Sc2MoO6 [#136], point defect Cr_Sc / derived from HSE06, and from the study of a defect (r2SCAN, against HSE06's band edges) / separation of the Cr acceptor level EA from the nearer of EV and EC 0.51 eV
Sr3Ge7Si5O27 [#1], point defect Cr_Ge / derived from HSE06, and from the study of a defect (r2SCAN, against HSE06's band edges) / separation of the Cr acceptor level EA from the nearer of EV and EC 2.09 eV